Simulation summary

Ca2Ni3O8 (space group C2/m) was studied in DFT (r2SCAN), where its energy separation to the next conduction band at the CBM equals 0.38 eV, its smallest separation ΔE_min to the next band for near-edge hole states equals 0.05 eV, its minimum eigenvalue of the hole effective-mass tensor equals 3.59 m₀, its hole effective mass in the heaviest direction equals 17.11 m₀, its abs(Ev↑ − Ev↓) equals 0.00 eV and its vertical energy spacing from the valence band edge to the next band below equals 0.13 eV.
TiTaAlC (space group P-3m1) was studied in DFT (r2SCAN), where its total magnetic moment per atom equals 0.00 μ_B/atom.
Within r2SCAN, harmonic, magnesium zirconium nitride (MgZrN₂) (space group P3m1, no. 156) is found to have a minimum optical phonon frequency at q = 0 (r2SCAN, imaginary given as negative) of 152 cm⁻¹, a largest vibrational wavenumber at the Brillouin-zone centre (r2SCAN, LO shift omitted) of 675 cm⁻¹, an ω_min at cell-doubling q-points (r2SCAN, negative if imaginary) of 55 cm⁻¹, a r²SCAN minimum phonon frequency (negative if imaginary, otherwise set to 0) of 0 cm⁻¹, a maximum phonon wavenumber at the r2SCAN level of 751 cm⁻¹ and a mean vibrational frequency from the r²SCAN functional of 380 cm⁻¹.
Within r2SCAN+rVV10, SbSiTe3 (space group R-3) is found to have a hydrogenic acceptor level depth EA − EV of 15.6 meV, an orbit radius of an acceptor-bound hole in the hydrogenic model of 14.5 Å, a donor level depth EC − ED (hydrogenic model) of 2.8 meV, a hydrogenic donor radius of 90.4 Å and a static permittivity εs in the screened Coulomb potential of a point charge of 29.4.
Within DFT (r2SCAN), the Sr-Zn-Ga compound SrZn₃Ga (space group I4mm, no. 107) is found to have a K0 of 59 GPa.
Within DFT (r2SCAN), niobium tetrafluoride (space group I4/mmm, no. 139) is found to have a crystallographic density Dx of 4.12 g/cc, a ΔE vs. competing phases of 21 meV per atom and a cohesive energy (E_coh) of 5.22 eV per atom. In experiments on NbF4 (I4/mmm), the density is 4.01 g/cm³ (powder, directly observed density).
Within DFT (r2SCAN), Sc2HfN3 (space group P-3m1) is found to have a Wulff shape elongation of 1, a flatness of the Wulff polyhedron of 1, a Wulff area fraction of the main facet family of 100 %, a weighted surface energy of the Wulff shape of 1.522 J/m², a 5 nm particle formation energy of -1.989 eV per atom and a particle sphericity from the Wulff construction of 0.81.
lithium lanthanum oxide (LiLaO₂) (space group P2₁/c, no. 14) was studied in DFT (r2SCAN), where its average volume per atom equals 13.1 Å3/atom.
Ca₅Si₂N₆ (space group C2/m, no. 12) was studied in GW (G0W0 from r2SCAN), where its theoretical band gap equals 4.27 eV.
Within DFT (r2SCAN), sodium rhodium antimonide (Na₂Rh₁₂Sb₇) (space group P6̄, no. 174) is found to have an elastic shear modulus of 44 GPa and a modulus of elasticity of 120 GPa.
lithium manganese zirconium chloride (Li₂MnZr₆Cl₁₅) (space group I4/mmm, no. 139) was studied in r2SCAN+rVV10, where its K0 equals 36 GPa.
A neutral selenium vacancy defect (Vac_Se) in rhodium indium tin selenide (Rh₃InSnSe₂) (space group R3̄m, no. 166) (Se-rich) was studied in r2SCAN+rVV10, where its formation energy E_f equals 2.82 eV.
Within DFT (r2SCAN), the (221) surface of Ho2Pd2Pb (space group P4/mbm) is found to have a surface energy of 1.16 J/m².
Within r2SCAN+rVV10, CdInPSe (space group R3m, no. 160) is found to have a K0 of 62 GPa.
Within DFT (r2SCAN), Na5H13C4P2O16 (space group C2/c) is found to have a K0 of 36 GPa.
Within DFT (r2SCAN), zirconium molybdenum nitride (ZrMoN) (space group P4/nmm, no. 129) is found to have a Wulff shape elongation of 1, a flatness of the Wulff polyhedron of 1.4, a Wulff area fraction of the main facet family of 54 %, a weighted surface energy of the Wulff shape of 1.858 J/m², a 5 nm particle formation energy of -1.043 eV per atom and a particle sphericity from the Wulff construction of 0.81.